Simulation summary

When Sn substituting for Ga in GaAl3P3Sb (P3m1) (1 in 4) is calculated with r2SCAN meta-GGA, the a-axis lattice constant is 4.015 Å, the lattice constant c is 13.14 Å, the doped-site bond distance d<sub>avg</sub>, averaged over the 4 nearest neighbours is 2.575 Å and the relative change in mean atomic volume is 1.861 %.
We ran DFT (PBEsol) on the (110) face of Al<sub>2</sub>Pd<sub>8</sub>Sb (C2/m, No. 12) (11.6 Å film) and found that its vacuum work function is 4.58 eV.
When Sn<sub>3</sub>InAg (C2/m, No. 12) is calculated with DFT (PBEsol), the density of states N(E) averaged over approximately E<sub>F</sub> ± 0.2 eV is 0.483 states/eV per atom.
When Cu<sub>Co</sub> (next to 8 Co and 4 Nb) in NiCo<sub>5</sub>NbTa (P4/mmm, No. 123) (1 in 20) is calculated with r2SCAN meta-GGA, the density of states N(E) averaged over approximately E<sub>F</sub> ± 0.4 eV is 0.422 states/eV per atom, the spin polarization near the Fermi level is -60.79 %, the total spin moment m<sub>s</sub> of the cell is 8.796 μ_B and the maximum atom-resolved spin moment is 0.835 μ_B.